Computed values

CrNi4 [I4/m], on the lattice of MoNi4; GGA-PBEsol; softest optical mode frequency at q = 0 (negative if unstable) 183.7 cm⁻¹
monoclinic Al₄N₃P [Pm, no. 6], +1.5% biaxial strain in the (001) plane; PET-OMAD-S (machine-learned potential); softest optical mode frequency at q = 0 (negative if unstable) 167.0 cm⁻¹
Ti2CrMn2Fe [C2/m], on the lattice of Zr2CrMn2Fe; MACE-MPA-0 (machine-learned potential); softest optical mode frequency at q = 0 (negative if unstable) 117.7 cm⁻¹
ScGa2Al2N5 [R3m], +0.5% biaxial strain in the (0001) plane; PET-OMat-S (machine-learned potential); softest optical mode frequency at q = 0 (negative if unstable) 74.97 cm⁻¹